Computed values

[r²SCAN with HSE06 band edges] Ruddlesden–Popper BaLa₂In₂O₇, magnesium atom occupying a lanthanum lattice site (remark: further charges may be stable): photoluminescence linewidth at 300 K for recombination of a conduction-band electron with the defect in charge state 0 = 0.63 eV